Simulation summary

PET-OMAD-S (machine-learned potential) run on TaW3Se5Te3 (P3m1), Cl substituting for Se (site 1 of 5), 1 in 15 (remark: doubtful: it includes the strain energy of another functional's geometry) finished: substitutional energy = 0.6 eV
TM run on rhombohedral Al7CaCu2Y2 (R-3m), Cd substitutional on Al (6-fold site), 1 of 28 replaced (remark: doubtful: it includes the strain energy of another functional's geometry) finished: substitutional energy = 0.6 eV
optB86b-vdW run on Ba2OsInO6 (Fm-3m), La substituting for Ba, 1 in 8 (remark: not the ground state; doubtful: it includes the strain energy of another functional's geometry) finished: substitutional energy = -1.0 eV
DFT (PBEsol) run on rhombohedral CInZr2 (R-3m), Mg substitutional on In, 1 of 7 replaced finished: substitutional energy = 0.9 eV
r2SCAN meta-GGA run on monoclinic ordered In0.2Ga0.8P0.8As0.2 (Cm), Sn substitutional on Ga (site 3 of 4), 1 of 12 replaced finished: substitutional energy = 2.0 eV
r2SCAN+D3(BJ) run on rhombohedral ordered Ga0.75Al0.25N (R3m), S substitutional on N (site 4 of 4), 1 of 16 replaced finished: substitutional energy = 2.9 eV
DFT (PBEsol) run on tetragonal Ag2AuSe4Si (I-42m), Sb substitutional on Si, 1 of 4 replaced finished: substitutional energy = 1.0 eV
r2SCAN+SOC run on tetragonal Al5CaRh (P4/mmm), Cd substitutional on Al (12-fold site), 1 of 20 replaced (remark: doubtful: it includes the strain energy of another functional's geometry) finished: substitutional energy = 0.2 eV
SOGGA run on NiAs-type AlAs (P63/mmc), Cl substituting for As, 1 in 18 (remark: doubtful: it includes the strain energy of another functional's geometry) finished: substitutional energy = -0.8 eV
PET-OMat-S (machine-learned potential) run on monoclinic In2N7Sc5 (C2/m), Mg substitutional on Sc (site 1 of 3), 1 of 10 replaced finished: substitutional energy = 2.9 eV
BEEF-vdW run on rhombohedral Br3RbTl (R-3), Hg substitutional on Tl (site 1 of 2), 1 of 6 replaced (remark: doubtful: it includes the strain energy of another functional's geometry) finished: substitutional energy = 1.3 eV
DFT (PBEsol) run on B11 AuTi, Al substitutional on Ti, 1 of 16 replaced finished: substitutional energy = 0.2 eV
PET-OMat-S (machine-learned potential) run on monoclinic C8MoNb2Ta5 (C2/m), Bi substitutional on Ta (site 1 of 4), 1 of 10 replaced finished: substitutional energy = 7.7 eV
HSE06 hybrid DFT run on monoclinic Ag2SSnTe2 (Cm), Bi substitutional on Te, 1 of 12 replaced (remark: doubtful: it includes the strain energy of another functional's geometry) finished: substitutional energy = 1.6 eV
r2SCAN meta-GGA run on rhombohedral Ag2Al4Cu (R3m), In substitutional on Al (next to 3 Ag, 6 Al and 3 Cu), 1 of 16 replaced finished: substitutional energy = 0.5 eV
HSE06 hybrid DFT run on rhombohedral BiMg3Rh3 (R-3m), As substitutional on Bi, 1 of 4 replaced finished: substitutional energy = -0.7 eV
HSE06 hybrid DFT run on tetragonal Li2O (P42/mnm), N substitutional on O, 1 of 8 replaced finished: substitutional energy = 5.7 eV
r2SCAN-L run on rhombohedral Al5CuTi (R3m), Zr substitutional on Ti, 1 of 4 replaced (remark: doubtful: it includes the strain energy of another functional's geometry) finished: substitutional energy = 0.2 eV
DFT (PBEsol) run on C15 Cr2Nb (Fd-3m), Zr substitutional on Cr, 1 of 16 replaced finished: substitutional energy = 1.3 eV
SevenNet-0 (machine-learned potential) run on Mo4SSe2Te5 (Cm), As substituting for Se (site 2 of 2), 1 in 4 (remark: doubtful: it includes the strain energy of another functional's geometry) finished: substitutional energy = 0.8 eV
HSE06 hybrid DFT run on triclinic HKSn (P-1), As substitutional on Sn, 1 of 12 replaced finished: substitutional energy = 0.3 eV
OFR2 run on monoclinic PdPtSi (Pm), Ge substitutional on Si (site 3 of 3), 1 of 12 replaced (remark: doubtful: it includes the strain energy of another functional's geometry) finished: substitutional energy = 0.8 eV
BEEF-vdW run on cubic Pd3S2Sn2 (I213), Te substitutional on S, 1 of 8 replaced finished: substitutional energy = 0.5 eV
r2SCAN meta-GGA run on rhombohedral Ca3Gd4O9 (R3), In substitutional on Ca (site 3 of 3), 1 of 6 replaced (remark: doubtful: it includes the strain energy of another functional's geometry) finished: substitutional energy = 4.6 eV
HSE06 hybrid DFT run on YSc2Pd4Zn (R-3m), Li substituting for Zn, 1 in 4 finished: substitutional energy = 0.2 eV
DFT-LDA run on O4SiZn2-V (Imma), Pb substitutional on Zn (site 3 of 3), 1 of 8 replaced (remark: doubtful: it includes the strain energy of another functional's geometry) finished: substitutional energy = 2.4 eV
DFT-LDA run on tetragonal CoCu2Pt (P4mm), Ir substitutional on Pt, 1 of 8 replaced (remark: doubtful: it includes the strain energy of another functional's geometry) finished: substitutional energy = 0.5 eV
r2SCAN+D3(BJ)-ATM run on cubic Lu2O7Sn2 (Fd-3m), Ti substitutional on Lu, 1 of 8 replaced (remark: doubtful: it includes the strain energy of another functional's geometry) finished: substitutional energy = 3.3 eV
DFT (PBEsol) run on alpha-SrSiO3 (C2/c), Co substituting for Si (site 2 of 2), 1 in 6 (remark: doubtful) finished: substitutional energy = 7.1 eV
WC run on trigonal SeSn3Te2 (P-3m1), S substitutional on Se, 1 of 4 replaced (remark: doubtful: it includes the strain energy of another functional's geometry) finished: substitutional energy = 0.2 eV
DFT (PBEsol) run on stannite-type Cu2HgSiTe4, As substitutional on Te, 1 of 16 replaced finished: substitutional energy = 0.4 eV
BLYP run on hexagonal MoN (P63/mmc), Zr substitutional on Mo (site 1 of 2), 1 of 36 replaced (remark: doubtful: it includes the strain energy of another functional's geometry) finished: substitutional energy = -2.4 eV